Simulation summary

HSE06+D3 run on SnNbF6 in #64 finished: formation enthalpy = -2.79 eV per atom
DFT-r2SCAN run on LaIrS3 in Pnma finished: bulk elastic modulus = 103 GPa